DFT results

r2SCAN+rVV10 with HSE06 band edges predicts that a Ru_i center in As2Se3 [C2/m, no. 12] (remark: a lower state may be missing; less sure for a partly filled d or f shell; this method missed its lab check) has a transition level above valence band (+2/0) of 0.52 eV and a transition level below conduction band (+2/0) of 0.54 eV.
optB88-vdW//rev-vdW-DF2 predicts that H2(a) → 2 H(a) over Ru(10-11) (remark: the same calculation in rev-vdW-DF2 missed its lab check; it probably has a faster way to split) has an activation barrier from the adsorbed reactant of 0.05 eV and an energy of the transition state relative to the gas-phase reactant of -0.42 eV.
BEEF-vdW on rescaled rev-vdW-DF2 geometries gives oxygen outdiffusion at the rhodium (110) surface (1.6 oxygen atoms per square nanometer, reaching the best surface site from the best buried site no deeper than 2.15 Å) an overall barrier (without zero-point energy) of 0.51 eV.
CCSD(T)//ωB97X-D3(BJ) gives the gas-phase dissociative ionization e⁻ + Ir(allyl)2 → Ir(allyl) + allyl⁺ + 2 e⁻ (remark: not checked against measurements) a thermochemical threshold energy at 0 K of 11.64 eV.
RPBE + transition-state theory with r2SCAN vibrations gives Sc-Si divacancy in ScSi [Cmcm] (remark: the same calculation in r2SCAN missed its lab check on diffusion in compounds; a lower path may exist) a log10 of the defect's own diffusion coefficient in cm²/s at 300 °C (along b) of -17.7.
ωB97X-D3(BJ) gives gaseous Si(OH)(OSiH3)2(SCH2CH3) a dipole moment of 1.58 D.
LDA gives monoclinic (P21/c) Hf0.5Zr0.5O2 with S on 3.12% of the anion sites (stress-free, one quasi-random Hf16Zr16O62S2 cell) a mean static permittivity (at fixed strain) of 19.6, a lowest principal static permittivity (at fixed strain) of 16.0, a middle principal static permittivity (at fixed strain) of 20.3 and a highest principal static permittivity (at fixed strain) of 22.5.
r²SCAN predicts that the jump of one solute Zr atom into a neighboring W vacancy in W [Im-3m, no. 229] (d = 2.74 Å, Δ(x, y, z) = (0.5, 0.5, 0.5) in fractional coordinates) (remark: not checked against measurements) has an energy barrier of 1.08 eV.
rev-vdW-DF2//r2SCAN+rVV10 gives the etch step *Au + *F → AuF(g) (the Au is an adatom, and takes F from the terrace) on Au(111) with 0.9 F per nm² on its terrace (1.16 nm² cell) (remark: not checked against measurements) a reaction energy (to the separated products) of 2.19 eV, a reaction energy (to the adsorbed products, before desorption) of -0.12 eV, a desorption energy of the gaseous product of 2.31 eV, a reaction energy (to the adsorbed product in its lowest form found) of -0.38 eV and a desorption energy of the gaseous product (from its lowest adsorbed form found) of 2.57 eV.
r2SCAN with HSE06 band edges predicts that a Cl_i center in Al7BN8 [Cm, no. 8] (chemically ordered alloy, growth conditions giving the lowest formation energy, Δμ(Cl) = -1.63 eV with respect to elemental Cl) (remark: a lower state may be missing; the host itself is unstable; the chemical potentials are unsure; an unsure finite-size correction; the guest may have taken a host atom's site; not checked against measurements) has a formation energy with Fermi level at valence band top (charge +3) of 0.13 eV.
optB88-vdW//rev-vdW-DF2 gives the reaction Al(dmap)Cl2* → AlCl2* + dmap* on Al-terminated θ-CuAl2(001) (dmap: 1-dimethylamino-2-propoxide) (remark: the same calculation in rev-vdW-DF2 missed its lab check) an activation barrier from the adsorbed reactant of 1.68 eV and an energy of the transition state relative to the gas-phase reactant of -0.29 eV.
DD-PBE0 on r2SCAN+rVV10 geometries predicts that In/Mo co-substituted anatase TiO2 with 2 In and 1 Mo on the Ti sublattice per 8 f.u. (lowest-energy configuration found, zero stress, space group P1) (remark: not checked against measurements) has a theoretical band gap of 3.79 eV.
r2SCAN+rVV10 gives the perovskite phase of BaSnO3 (epitaxial (001) film, +1% in-plane biaxial strain, P4/mmm symmetry) (remark: not checked against measurements) a share of O in the valence band edge of 0.99, a share of Sn in the conduction band edge of 0.71 and a share of O in the conduction band edge of 0.29.
r²SCAN gives a free-standing 0.55 nm diameter [10-10] nanowire of Os [P63/mmc] (8 atoms per repeat, 300 K, current along the wire) (remark: not checked against measurements; magnetic here, unlike the bulk, perhaps spuriously; functionals differ widely on its moments; its moments gain little, and may vanish with more k-points; a lower magnetic state may have been missed) a ballistic conductance of 4.19 G₀, a ballistic conductance per cross-sectional area of 1.37 ×10¹⁵ S/m², a ratio to the bulk's ballistic conductance per area of 1.22, a ratio to the bulk's conductivity (at the same constant relaxation time) of 0.825 and a share of the ballistic conductance in the majority spin channel of 57 %.
r2SCAN-D4//ωB97X-D3(BJ) gives the gas-phase dissociation CHF2CF2CH2F → CHF2CF2 + CH2F (parent molecule: 1,1,2,2,3-pentafluoropropane) (remark: not checked against measurements) a bond dissociation energy at 0 K of 3.66 eV.
r²SCAN predicts that an Au_Al center in AlRu [Pm-3m, no. 221] (remark: not checked against measurements) has a solution energy (against bulk Au and bulk Al) of 2.87 eV.
optB88-vdW//PBE0-D3(BJ) gives the gas-phase reaction CuI → Cu + I (remark: not checked against measurements) a reaction enthalpy at 298 K of 263.0 kJ/mol.
r²SCAN gives grain-boundary Co in fcc Cu (Σ17 symmetric tilt, (410) plane, [001] axis) (X_Cu substitutional at the GB, distance to GB plane 1.5 Å, one X atom per 0.79 nm²) (remark: this method missed its lab check) a segregation energy from a substitutional site in bulk Cu (negative if bound) of 0.04 eV.
rev-vdW-DF2//r2SCAN+rVV10 gives the reaction OH(surface) + HCl(g) → Cl(surface) + H2O(g) on structurally rearranged OH-functionalized amorphous Al2O3 surface following OH-to-Cl ligand exchange at 3.6 nm⁻² (simulation cell with a 1.11 nm² cross-section parallel to the surface) (remark: not checked against measurements; a rebuilt layer, which a real surface needn't reach; one patch of a glass that a learned potential made) a mean reaction energy (from zero up to this coverage) of -0.05 eV and a mean reaction energy (from 1.8 per nm² up to this coverage) of -0.03 eV.
GGA-PBEsol predicts that Ni4YSi [Cmmm, no. 65] (with b the longer of the a and b axes) has a lattice constant a of 4.9958 Å, a lattice constant b of 8.0854 Å and a lattice constant c of 3.900 Å.
HSE06 gives Na on Mg's site next to interstitial H in MgO [Fm-3m] (in its lowest form at each charge) (remark: not checked against measurements) a lowest principal value of the elastic dipole (positive if it expands the crystal) (charge 0) of 5.2 eV, a middle principal value of the elastic dipole (positive if it expands the crystal) (charge 0) of 9.8 eV and a highest principal value of the elastic dipole (positive if it expands the crystal) (charge 0) of 10.6 eV.
r²SCAN predicts that P21/c ZrO2 with 6.25% of the cations replaced by Ba, charge-balanced by O vacancies at 3.12% site concentration (epitaxially strained to the (001) plane of the polar phase at 0% biaxial strain, in its own lowest-energy orientation, single Zr30Ba2O62 SQS) (remark: not checked against measurements) has a mean static permittivity (at fixed strain) of 21.0, a static permittivity normal to the film (at fixed strain, with its long axis along the film's normal and its twofold axis in the film's plane) of 18.1, a mean optical permittivity of 4.83, a lowest principal static permittivity (at fixed strain) of 17.4, a middle principal static permittivity (at fixed strain) of 22.4 and a highest principal static permittivity (at fixed strain) of 23.1.
LAK on r2SCAN geometries gives an O atom (bonded to 3 In and 1 Ga; 2.92 Å from the defect) at an O vacancy holding two H (charge 0; as two H on metals; the missing O was bonded to 1 In and 2 Ga; nearest metals Ga at 1.9 Å, Ga at 2.0 Å, In at 2.2 Å, In at 3.2 Å and Ga at 3.2 Å) in indium gallium oxide (amorphous, 1 In per 1 Ga) (remark: such values missed their lab check; a learned potential made the glass) a quadrupole coupling C_Q of ¹⁷O of 2.63 MHz.
scalar-relativistic r2SCAN gives a two-atom system of uncharged He and O in free space (collision: head-on, energy: CM frame, electronic state: lowest found) (remark: not checked against measurements) a distance of closest approach (at 1 eV) of 1.504 Å, a distance of closest approach (at 3 eV) of 0.971 Å, a distance of closest approach (at 10 eV) of 0.682 Å, a distance of closest approach (at 30 eV) of 0.526 Å, a distance of closest approach (at 100 eV) of 0.3703 Å and a distance of closest approach (at 300 eV) of 0.2401 Å.
ωB97M-V//r2SCAN+rVV10 predicts that SiMe3Cl adsorbed on bare rutile SnO2(110) (coverage 0.78 per nm², intact) (remark: not checked against measurements; depends on the slab's thickness; at best metastable, as a reacted form is lower in r2SCAN+rVV10) has an adsorption energy (negative if bound) of -1.40 eV.
LDA predicts that Y-doped wurtzite AlN with Y on 25% of cation sites (stress-free, Al36Y12N48 SQS supercell, one configuration) has a longitudinal sound speed along c at open circuit of 8.51 km/s.
a collision-limit estimate on ωB97M(2)//PBE0-D3(BJ) gives the gas-phase reaction Sr(allyl)2 → Sr(allyl) + allyl (remark: not checked against measurements) a log10 of an upper bound on the high-pressure rate constant in s⁻¹ (200 °C) of -6.5, a log10 of an upper bound on the high-pressure rate constant in s⁻¹ (300 °C) of -2.1 and a log10 of an upper bound on the high-pressure rate constant in s⁻¹ (400 °C) of 1.1.
transition-state theory on rev-vdW-DF2//r2SCAN+rVV10 gives the reaction Si-H* + SiCl4 → Si-SiCl3* + HCl on dimerized Si(100)-(2×1) surface saturated with one H atom per dimer atom (at a gas pressure of 10 Pa, in a 1.18 nm² simulation cell) (remark: this method missed its lab check on sticking probabilities; an upper limit; other bonds change too; with estimated vibrations) a log10 of the net rate per site in s⁻¹, ignoring competing reactions (150 °C) of -18.3, a log10 of the net rate per site in s⁻¹, ignoring competing reactions (250 °C) of -14.7, a log10 of the net rate per site in s⁻¹, ignoring competing reactions (350 °C) of -12.3 and a log10 of the net rate per site in s⁻¹, ignoring competing reactions (450 °C) of -10.5.
ωB97X-D3(BJ) predicts that gaseous Ru(CO)3(thf)⁺ (doublet, cation of: tricarbonyl(tetrahydrofuran)ruthenium) has a highest Hirshfeld spin population on one carbonyl ligand of 0.01 and a Hirshfeld spin population on the tetrahydrofuran ligand of 0.01.
HSE06 on r2SCAN geometries predicts that an In atom (bonded to 5 O at 2.03 to 2.23 Å) in amorphous In-Ga-Zn-O (In:Ga:Zn = 2:1:2) (quenched structure 4, no defects) (remark: such values missed their lab check, which had only other elements; a learned potential made the glass) has a quadrupole coupling C_Q of ¹¹⁵In of -169 MHz.
r2SCAN-D4//ωB97X-D3(BJ) gives gaseous RuO2I2 (name: diiododioxoruthenium) (remark: not checked against measurements) an adiabatic ionization energy (the cation is rearranged) of 9.14 eV and an adiabatic electron affinity of 3.17 eV.
PBE0-D3(BJ)/SMD//B3LYP-D4 predicts that Si–O bond cleavage in Si(OSiH3)2(OCH3)-OSiH3 (a cluster model of SiO2) by OH⁻ in aqueous solution (3 additional explicit water molecules, 1 M etchant, associative mechanism) (remark: this method missed its lab check) has a Gibbs energy barrier at 25 °C (largest rise from the reactants or any minimum reached first) of 61.8 kJ/mol and a log10 of the Eyring rate per bond in s⁻¹ (25 °C, 1 mol/L of etchant) of 2.0.